Computed values

Compound	Symmetry	System	Method	Result
BaNi₁₂B₆	R3̄m	-	r2SCAN	u_rms of Ba along c at 298 K 0.072 Å; Ba RMS displacement ⊥ c at 298 K 0.072 Å; u_rms of Ni along c at 298 K 0.063 Å; Ni RMS displacement ⊥ c at 298 K 0.066 Å; u_rms of B along c at 298 K 0.079 Å; B RMS displacement ⊥ c at 298 K 0.076 Å
CdBe₂Se₃	Fdd2	p-type carriers	HSE06 + SOC	S at carrier concentration 1e+18 cm⁻³ and T = 300 K 454 μV/K; S at carrier concentration 1e+19 cm⁻³ and T = 300 K 267 μV/K; S at carrier concentration 1e+20 cm⁻³ and T = 300 K 129 μV/K; S at carrier concentration 1e+21 cm⁻³ and T = 300 K 37 μV/K